According to r²SCAN+U, Y16Mo15SbO48 [P-1] has a ρ of 6.23 g/cc and an energy relative to competing phases of 34 meV/atom.